{"compound": "AcSbOSe2", "space_group": "P4/nmm", "system": "sheet, 1 layer", "method": "r²SCAN+D3(BJ)", "cleaving energy [J m⁻²]": 0.53}
{"compound": "InSbS2Se", "space_group": "P21/m", "system": "sheet, 2 layers", "method": "PET-MAD-S 1.6+D3(BJ) (machine-learned potential)", "cleaving energy [J m⁻²]": 0.55}
{"compound": "NbMo3S8", "space_group": "Cm", "system": "sheet, 1 layer", "method": "rVV10", "cleaving energy [J m⁻²]": 0.50}
{"compound": "Mg2BrI3", "space_group": "Pm", "system": "sheet, 2 layers", "method": "r²SCAN+rVV10", "cleaving energy [J m⁻²]": 0.19}
{"compound": "VPt3S4Se4", "space_group": "Pm", "system": "sheet, 1 layer", "method": "HSE06+D3", "cleaving energy [J m⁻²]": 0.35}
{"compound": "CaMgP2Se6", "space_group": "R3", "system": "sheet, 3 layers", "method": "HSE06+D3", "cleaving energy [J m⁻²]": 0.19}
{"compound": "ZrTe2", "space_group": "P63mc", "system": "sheet, 1 layer", "method": "r²SCAN+D3(BJ)", "cleaving energy [J m⁻²]": 0.34}
{"compound": "Fe2Te", "space_group": "P-3m1", "system": "sheet, 2 layers", "method": "rVV10", "cleaving energy [J m⁻²]": 0.59}